DFT results

DD-RSH-CAM predicts that magnesium-site iron (FeMg) in ordered Mg₀.₂₅Zn₀.₇₅Se (P-43m) (an ordered alloy) has a nearest-neighbour Fe–Se distance, charge state +1 of 2.45 Å, an off-centre displacement of the Fe atom at charge +1 of 0.01 Å, a nearest-neighbour Fe–Se distance, charge state 0 of 2.53 Å and an off-centre displacement of the Fe atom at charge 0 of 0.01 Å.